Computed values

[SevenNet-l3i5 (machine-learned potential)] cubic NiO in Fm-3m, (001) surface plane, 4.1 Å thick film (remark: not the ground state): surface energy γ = 1.0 J/m2
[PBE] tetragonal ordered Sc0.5In0.5N in P4/mmm, (110) surface plane, 9.1 Å thick film (remark: doubtful: it includes the strain energy of another functional's geometry): surface energy γ = 0.8 J/m2
[PBEsol+SOC] MgTe in F-43m, (110) surface, 6.9 Å film (remark: doubtful: it includes the strain energy of another functional's geometry): surface energy γ = 0.4 J/m2
[PET-MAD-S 1.6 (machine-learned potential)] Rh in Fm-3m, (001) surface, 9.5 Å film: surface energy γ = 2.6 J/m2
[PBE] tetragonal ordered Mg0.5Hg0.5S in P4/mmm, (110) surface plane, 13.6 Å thick film: surface energy γ = 0.2 J/m2
[rigid-ion Morse (force field)] monoclinic ordered Ge0.5Si0.5O2 in P21/c, (010) surface plane, 8.7 Å thick film: surface energy γ = 1.9 J/m2
[EAM (force field)] cubic NiAg3 in Pm-3m, (111) surface plane, 6.8 Å thick film: surface energy γ = 1.0 J/m2
[PBEsol] TiSiC2 in R3m, (11-20) surface, 9.6 Å film (remark: doubtful: it includes the strain energy of another functional's geometry): surface energy γ = 2.1 J/m2